DFT results

* CrIn2Te4 in P-3m1, evaluated at temperature T = 300 K: r2SCAN+rVV10 50% thermal conductivity accumulation frequency at 100 nm grain size 42 1/cm, 90% thermal conductivity accumulation frequency at 100 nm grain size 66 1/cm
* AlO6TeY in P-31c, evaluated at temperature T = 600 K: r2SCAN 50% thermal conductivity accumulation frequency at 100 nm grain size 99 1/cm, 90% thermal conductivity accumulation frequency at 100 nm grain size 271 1/cm
* AlCuGeS4 in I-4, evaluated at temperature T = 300 K: r2SCAN 50% thermal conductivity accumulation frequency at 100 nm grain size 57 1/cm, 90% thermal conductivity accumulation frequency at 100 nm grain size 88 1/cm
* CaLa2Se4 in P2/m, at 600 K: r2SCAN+rVV10 50% thermal conductivity accumulation frequency at 100 nm grain size 52 1/cm, 90% thermal conductivity accumulation frequency at 100 nm grain size 119 1/cm
* CsS8Sc5 in C2/m, evaluated at temperature T = 600 K: r2SCAN 50% thermal conductivity accumulation frequency at 100 nm grain size 94 1/cm, 90% thermal conductivity accumulation frequency at 100 nm grain size 233 1/cm
* GaInSSe in P-3m1, evaluated at temperature T = 600 K: r2SCAN+rVV10 50% thermal conductivity accumulation frequency at 100 nm grain size 61 1/cm, 90% thermal conductivity accumulation frequency at 100 nm grain size 103 1/cm
* Ba3N8O6P6 in P-3, evaluated at temperature T = 600 K: r2SCAN 50% thermal conductivity accumulation frequency at 100 nm grain size 92 1/cm, 90% thermal conductivity accumulation frequency at 100 nm grain size 588 1/cm
* O12P4RbSm in C2/c, evaluated at temperature T = 300 K: r2SCAN 50% thermal conductivity accumulation frequency at 100 nm grain size 56 1/cm, 90% thermal conductivity accumulation frequency at 100 nm grain size 398 1/cm
* S3ScU in Cmcm, evaluated at temperature T = 300 K: r2SCAN 50% thermal conductivity accumulation frequency at 100 nm grain size 88 1/cm, 90% thermal conductivity accumulation frequency at 100 nm grain size 219 1/cm
* GeKLaS4 in P2_1, evaluated at temperature T = 300 K: r2SCAN+rVV10 50% thermal conductivity accumulation frequency at 100 nm grain size 36 1/cm, 90% thermal conductivity accumulation frequency at 100 nm grain size 173 1/cm
* BeGe2N4Zn in I-4, evaluated at temperature T = 300 K: r2SCAN 50% thermal conductivity accumulation frequency at 100 nm grain size 127 1/cm, 90% thermal conductivity accumulation frequency at 100 nm grain size 220 1/cm
* Cs2Pt3S4 in Fmmm, at 300 K: r2SCAN+rVV10 50% thermal conductivity accumulation frequency at 100 nm grain size 72 1/cm, 90% thermal conductivity accumulation frequency at 100 nm grain size 150 1/cm
* AlLa3MgS7 in P6_3, evaluated at temperature T = 300 K: r2SCAN 50% thermal conductivity accumulation frequency at 100 nm grain size 47 1/cm, 90% thermal conductivity accumulation frequency at 100 nm grain size 165 1/cm
* Tb3Cu3Sb4 in I-43d, at 600 K: r2SCAN 50% thermal conductivity accumulation frequency at 100 nm grain size 43 1/cm, 90% thermal conductivity accumulation frequency at 100 nm grain size 119 1/cm
* InP4N7 in Pmn21, at 300 K: r2SCAN 50% thermal conductivity accumulation frequency at 100 nm grain size 247 1/cm, 90% thermal conductivity accumulation frequency at 100 nm grain size 463 1/cm
* NiO8S2Sr in R-3, evaluated at temperature T = 600 K: r2SCAN+U 50% thermal conductivity accumulation frequency at 100 nm grain size 75 1/cm, 90% thermal conductivity accumulation frequency at 100 nm grain size 232 1/cm
* SrAl2Sb2O7 in R32, at 300 K: r2SCAN 50% thermal conductivity accumulation frequency at 100 nm grain size 62 1/cm, 90% thermal conductivity accumulation frequency at 100 nm grain size 174 1/cm
* Sr2GaSiP in P21/m, at 300 K: r2SCAN+rVV10 50% thermal conductivity accumulation frequency at 100 nm grain size 66 1/cm, 90% thermal conductivity accumulation frequency at 100 nm grain size 123 1/cm
* B5BaF3O7 in Cmc2_1, evaluated at temperature T = 300 K: r2SCAN 50% thermal conductivity accumulation frequency at 100 nm grain size 182 1/cm, 90% thermal conductivity accumulation frequency at 100 nm grain size 605 1/cm
* Ba3HfMn2O9 in P6_3/mmc, evaluated at temperature T = 300 K: r2SCAN+U 50% thermal conductivity accumulation frequency at 100 nm grain size 72 1/cm, 90% thermal conductivity accumulation frequency at 100 nm grain size 291 1/cm
* BeCd3S4 in P-43m, evaluated at temperature T = 600 K: r2SCAN 50% thermal conductivity accumulation frequency at 100 nm grain size 50 1/cm, 90% thermal conductivity accumulation frequency at 100 nm grain size 91 1/cm
* IrSiS in P21/c, at 300 K: r2SCAN 50% thermal conductivity accumulation frequency at 100 nm grain size 89 1/cm, 90% thermal conductivity accumulation frequency at 100 nm grain size 143 1/cm
* MgMnO5Si in P-1, evaluated at temperature T = 300 K: r2SCAN+U 50% thermal conductivity accumulation frequency at 100 nm grain size 235 1/cm, 90% thermal conductivity accumulation frequency at 100 nm grain size 564 1/cm
* La2ZnMnO6 in P21/c, at 300 K: r2SCAN+U 50% thermal conductivity accumulation frequency at 100 nm grain size 66 1/cm, 90% thermal conductivity accumulation frequency at 100 nm grain size 269 1/cm
* Fe2MgO6Pd in R3, evaluated at temperature T = 600 K: r2SCAN+U 50% thermal conductivity accumulation frequency at 100 nm grain size 104 1/cm, 90% thermal conductivity accumulation frequency at 100 nm grain size 212 1/cm
* Er2S3 in Pnma, evaluated at temperature T = 300 K: r2SCAN 50% thermal conductivity accumulation frequency at 100 nm grain size 65 1/cm, 90% thermal conductivity accumulation frequency at 100 nm grain size 130 1/cm
* CrO6Pd2 in P-1, evaluated at temperature T = 600 K: r2SCAN+rVV10 50% thermal conductivity accumulation frequency at 100 nm grain size 113 1/cm, 90% thermal conductivity accumulation frequency at 100 nm grain size 244 1/cm
* Ca3Ga2P4 in C2/c, evaluated at temperature T = 300 K: r2SCAN 50% thermal conductivity accumulation frequency at 100 nm grain size 58 1/cm, 90% thermal conductivity accumulation frequency at 100 nm grain size 196 1/cm
* Bi2MgO6Pd in P2_1/c, evaluated at temperature T = 300 K: r2SCAN 50% thermal conductivity accumulation frequency at 100 nm grain size 51 1/cm, 90% thermal conductivity accumulation frequency at 100 nm grain size 219 1/cm
* In2(CN2)3 in R-3c, at 600 K: r2SCAN 50% thermal conductivity accumulation frequency at 100 nm grain size 70 1/cm, 90% thermal conductivity accumulation frequency at 100 nm grain size 281 1/cm
* ordered GaSb0.5P0.5 in I-42d, evaluated at temperature T = 300 K: r2SCAN 50% thermal conductivity accumulation frequency at 100 nm grain size 66 1/cm, 90% thermal conductivity accumulation frequency at 100 nm grain size 159 1/cm
* Mn2S4Sr in Fdd2, evaluated at temperature T = 600 K: r2SCAN 50% thermal conductivity accumulation frequency at 100 nm grain size 45 1/cm, 90% thermal conductivity accumulation frequency at 100 nm grain size 128 1/cm